First-principles data

Formula & Case & Theory & Remark & Result \\
\hline
wurtzite AlN with 16.7% Ca and 16.7% Si on the cation sublattice & stress-free, Al₃₂Ca₈Si₈N₄₈ SQS supercell, one configuration, monodomain & GGA-PBEsol & not checked against measurements; functionals disagree widely & piezoelectric constant e33 1.19 C/m² \\
cation-deficient wurtzite GaN with 2.08% of cation sites vacant to compensate O on 6.25% of anion sites & Ga₄₇N₄₅O₃ periodic cell, no epitaxial constraint, relaxed lattice, free of domain walls & HSE06 hybrid DFT & not checked against measurements & piezoelectric constant e33 0.74 C/m²; piezoelectric constant e31 -0.45 C/m²; piezoelectric constant e15 -0.30 C/m²; piezoelectric constant e31,f of a clamped film -0.63 C/m² \\
polar orthorhombic (Pca21) ZrO2 with Ce on 6.25% of the cation sites & stress-free, one quasi-random Zr30Ce2O64 cell, single domain, axis 1 the long one and 3 along the polarization as counted from fluorite & r2SCAN meta-GGA & not checked against measurements & piezoelectric constant e33 -1.57 C/m²; piezoelectric constant e31 -1.90 C/m²; piezoelectric constant e32 -1.91 C/m²; piezoelectric constant e15 -0.27 C/m²; piezoelectric constant e24 0.73 C/m² \\
calcium-doped ZrO₂ in the polar Pca2_1 phase, Ca on 9.38% of cation sites with compensating V_O on 4.69% of O sites & fully relaxed, one Zr₂₉Ca₃O₆₁ special quasirandom structure (SQS), single-domain, x_1 along the long axis and x_3 along P, with P referenced to fluorite & r²SCAN+rVV10 & not checked against measurements; the polar phase is strongly distorted; functionals disagree widely & piezoelectric constant e33 -0.80 C/m² \\
wz-Al₀.₆₇Sc₀.₃₃N with a cation-site Y concentration of 8.33% & (0001) film, εxx = εyy = +1%, single SQS cell (Al₂₈Sc₁₆Y₄N₄₈), single ferroelectric domain & r2SCAN meta-GGA & not checked against measurements & piezoelectric constant e33 2.84 C/m²; piezoelectric constant e31 -0.71 C/m²; piezoelectric constant e15 -0.19 C/m²; piezoelectric constant e31,f of a clamped film -2.76 C/m² \\
wz-AlN with a cation-site Sc concentration of 50% & (0001) film, εxx = εyy = -3%, single SQS cell (Al₂₄Sc₂₄N₄₈), single ferroelectric domain & r²SCAN+rVV10 & not checked against measurements & piezoelectric constant e33 2.39 C/m²; piezoelectric constant e31 -0.79 C/m²; piezoelectric constant e15 -0.31 C/m²; piezoelectric constant e31,f of a clamped film -2.58 C/m² \\
wz-AlN with a cation-site Lu concentration of 8.33% & (0001) film, εxx = εyy = -2%, single SQS cell (Al₄₄Lu₄N₄₈), single ferroelectric domain & r2SCAN meta-GGA & not checked against measurements & piezoelectric constant e33 1.24 C/m²; piezoelectric constant e31 -0.71 C/m²; piezoelectric constant e15 -0.44 C/m²; piezoelectric constant e31,f of a clamped film -1.10 C/m² \\
scandium-doped Hf₀.₅Zr₀.₅O₂ in the polar Pca2_1 phase, Sc on 6.25% of cation sites with compensating V_O on 1.56% of O sites & (001) film with εxx = εyy = -1% in the film plane, one quasirandom Hf₁₅Zr₁₅Sc₂O₆₃ supercell, monodomain, index 1 for the long axis, index 3 for the polarization direction relative to fluorite & DFT-LDA & not checked against measurements & piezoelectric constant e33 -1.15 C/m²; piezoelectric constant e31 -0.60 C/m²; piezoelectric constant e32 -1.43 C/m²; piezoelectric constant e15 -0.03 C/m²; piezoelectric constant e24 0.81 C/m² \\
polar orthorhombic (Pca21) ZrO2 with Al on 6.25% of the cation sites and compensating vacancies on 1.56% of the O sites & (001) film at -2% biaxial strain, one quasi-random Zr30Al2O63 cell, single domain, axis 1 the long one and 3 along the polarization as counted from fluorite & DFT-LDA & not checked against measurements; functionals disagree widely & piezoelectric constant e33 -0.74 C/m² \\
wurtzite AlN with 8.33% Mg and 8.33% Zr on the cation sublattice & (0001) film, εxx = εyy = 0%, single SQS cell (Al₄₀Mg₄Zr₄N₄₈), single ferroelectric domain & GGA-PBEsol & not checked against measurements & piezoelectric constant e33 2.01 C/m²; piezoelectric constant e31 -0.70 C/m²; piezoelectric constant e15 -0.35 C/m²; piezoelectric constant e31,f of a clamped film -1.54 C/m² \\
HfO₂ (Pca2₁) doped with Si at 6.25% of the cation sublattice & fully relaxed, one Hf₃₀Si₂O₆₄ special quasirandom structure (SQS), single-domain, x_1 along the long axis and x_3 along P, with P referenced to fluorite & r2SCAN meta-GGA & not checked against measurements & piezoelectric constant e33 -2.08 C/m²; piezoelectric constant e31 -3.00 C/m²; piezoelectric constant e32 -1.56 C/m²; piezoelectric constant e15 -0.73 C/m²; piezoelectric constant e24 0.64 C/m² \\
wz-GaN with a cation-site La concentration of 8.33% & (0001) film, εxx = εyy = -2%, single SQS cell (Ga₄₄La₄N₄₈), single ferroelectric domain & r2SCAN meta-GGA & not checked against measurements & piezoelectric constant e33 0.60 C/m²; piezoelectric constant e31 -0.63 C/m²; piezoelectric constant e15 -0.47 C/m²; piezoelectric constant e31,f of a clamped film -0.81 C/m² \\
barium-doped ZrO₂ in the polar Pca2_1 phase, Ba on 3.12% of cation sites with compensating V_O on 1.56% of O sites & (111) film with εxx = εyy = +1% in the film plane, one quasirandom Zr₃₁BaO₆₃ supercell, monodomain, index 1 for the long axis, index 3 for the polarization direction relative to fluorite & r²SCAN+rVV10 & not checked against measurements & piezoelectric constant e33 -1.50 C/m²; piezoelectric constant e31 -1.93 C/m²; piezoelectric constant e32 -2.06 C/m²; piezoelectric constant e15 -0.34 C/m²; piezoelectric constant e24 0.63 C/m² \\
polar orthorhombic (Pca21) Hf0.5Zr0.5O2 with Y on 6.25% of the cation sites and Ta on 6.25% of the cation sites & (001) film at 0% biaxial strain, one quasi-random Hf14Zr14Y2Ta2O64 cell, single domain, axis 1 the long one and 3 along the polarization as counted from fluorite & DFT-LDA & not checked against measurements & piezoelectric constant e33 -1.63 C/m²; piezoelectric constant e31 -1.27 C/m²; piezoelectric constant e32 -1.49 C/m²; piezoelectric constant e15 -0.16 C/m²; piezoelectric constant e24 0.77 C/m² \\
wz-Al₀.₇₅Sc₀.₂₅N with a cation-site Y concentration of 16.7% & (0001) film, εxx = εyy = +3%, single SQS cell (Al₂₈Sc₁₂Y₈N₄₈), single ferroelectric domain & r2SCAN meta-GGA & not checked against measurements & piezoelectric constant e33 3.28 C/m²; piezoelectric constant e31 -0.63 C/m²; piezoelectric constant e15 -0.10 C/m²; piezoelectric constant e31,f of a clamped film -3.14 C/m² \\
lanthanum- and yttrium-doped Pca2_1 HfO₂ with the two dopants on 6.25% and 6.25% of the cation sites respectively and 3.12% of the O sites vacant for charge compensation & fully relaxed, one Hf₂₈La₂Y₂O₆₂ special quasirandom structure (SQS), single-domain, x_1 along the long axis and x_3 along P, with P referenced to fluorite & r²SCAN+rVV10 & not checked against measurements & piezoelectric constant e33 -0.99 C/m²; piezoelectric constant e31 -0.29 C/m²; piezoelectric constant e32 -1.08 C/m²; piezoelectric constant e15 0.03 C/m²; piezoelectric constant e24 0.80 C/m² \\